Calculations on CaBe<sub>2</sub>N<sub>2</sub> in I4/mcm with r2SCAN yield a B of 121 GPa, a shear modulus G of 70 GPa and an elastic modulus of 176 GPa.

Calculations on Li<sub>5</sub>V<sub>3</sub>Te<sub>7</sub>O<sub>30</sub> in P1 with r2SCAN+U yield a B of 66 GPa, a shear modulus G of 29 GPa and an elastic modulus of 76 GPa.

With r2SCAN+rVV10, we obtain for NaOH (caustic soda) in Ama2 a B of 47 GPa, a shear modulus G of 31 GPa and an elastic modulus of 77 GPa.

With r2SCAN+U, we obtain for Fe<sub>2</sub>O<sub>3</sub> (iron sesquioxide) in R-3 a B of 172 GPa, a shear modulus G of 85 GPa and an elastic modulus of 219 GPa. In experiments on Fe2O3 (R-3c), the bulk modulus is 206.6 GPa (adiabatic). In experiments on Fe2O3 (hematite, R-3c), the shear modulus is 95.2 GPa (isotropic polycrystalline average) and the Young's modulus is 275 GPa.